DFT results

Task: estimate the r²SCAN+rVV10 result for BePO₃F [#12].
Answer: calculated band gap of a free layer 7.27 eV

Task: estimate the r²SCAN+rVV10 result for K2SnBr6 [P21/c].
Answer: net moment 0.00 μB/atom

Task: estimate the r²SCAN+U result for Ca₂FeCrO₆ [#14].
Answer: calculated least direct gap 0.55 eV

Q: What does DFT (PBE) give for GdCuOSe [P4/nmm]?
A: The density is 7.71 g/cm³, the energy above competing phases is 5 meV/atom and the cohesive energy is 5.18 eV/atom.

Task: estimate the r2SCAN meta-GGA result for LaPdIn₄ [#63].
Answer: energy of formation -0.64 eV/atom

Task: estimate the r2SCAN meta-GGA result for CuSnF₆ [#2].
Answer: density 4.70 g/cm³, energy above competing phases -50 meV/atom and cohesive energy 3.90 eV/atom

Task: estimate the HSEsol result for KYGeS₄ [#4].
Answer: energy of formation -1.42 eV/atom

Task: estimate the r2SCAN meta-GGA result for Hf3Co [I-42m].
Answer: largest atomic moment 0.12 μB, magnetisation 0.05 T, size of the spin polarisation at Fermi level 5 % and lead of parallel spins over the best other order 1 meV per magnetic atom